formula & case & theory & remark & result \\
\hline
SnO$_{2}$ (P42/mnm) at a substitutional Si doping level of 5.7×10²⁰/cm³ (2.08% of Sn positions) & neutral dopants in a periodic supercell, undoped r2SCAN lattice parameters, without SOC & r²SCAN & not checked against measurements & shift of the valence band edge on doping (aligned at the host's cores) 0.093 eV; spectral weight kept by the valence band edge 80 %; share of the valence band edge on Si 0.0 %; shift of the conduction band edge on doping (aligned at the host's cores) -0.025 eV; spectral weight kept by the conduction band edge 100 %; share of the conduction band edge on Si 0.7 % \\
Ga-substituted 4H-SiC (P63mc, dopant concentration 3.8×10²⁰ cm⁻³, 0.781% of Si positions) & ordered neutral h-site dopants, 4 C neighbors, undoped-host lattice (r2SCAN), site sym. 3m, w/o SOC & r²SCAN & not checked against measurements; another form is close in energy, and other methods may prefer it & shift of the valence band edge on doping (aligned at the host's cores) 0.083 eV; spectral weight kept by the valence band edge 73 %; share of the valence band edge on Ga 3.6 %; shift of the conduction band edge on doping (aligned at the host's cores) 0.024 eV; spectral weight kept by the conduction band edge 98 %; share of the conduction band edge on Ga 0.3 % \\
Bi-substituted SiGe (F-43m, Si-site dopant fraction 6.25%, dopant concentration 1.5×10²¹ cm⁻³) & atomically ordered alloy, neutral dopants on a regular lattice, r2SCAN cell of the dopant-free crystal, SOC off & LAK on r2SCAN geometries & not checked against measurements & shift of the valence band edge on doping (aligned at the host's cores) -0.027 eV; spectral weight kept by the valence band edge 96 %; share of the valence band edge on Bi 6.2 %; shift of the conduction band edge on doping (aligned at the host's cores) -0.150 eV; spectral weight kept by the conduction band edge 83 %; share of the conduction band edge on Bi 9.9 % \\